Computed values

intermetallic W3Mo (space group Fm-3m); r2SCAN; volume per atom: 15.8 Å³ per atom